Calculations on LiNbO2S (space group Cc) with SevenNet-l3i5 (machine-learned potential) yield an energy of formation of -1.86 eV/atom.
With GGA-PBE, we obtain for TaNbCN (space group Pmm2) (+2.4% biaxial strain in the (010) plane) a lowest optical phonon at the zone centre (negative if imaginary) of 147.6 cm⁻¹.
With MACE-MPA-0 (machine-learned potential), we obtain for CdZnSeTe (space group R3m) (-2.4% biaxial strain in the (10-10) plane) (remark: without LO-TO splitting) a top optical phonon of 175 cm-1.
With GGA-PBE, we obtain for rhombohedral Ga2LuAlO6 (space group R3, no. 146) a hole mass (harmonic mean over directions) of 2.134 m_e, a shear modulus (Hill average) of 78.33 GPa, a Young's modulus (Hill average) of 204.3 GPa, an elastic constant C11 of 324.8 GPa and an elastic constant C12 of 158.9 GPa.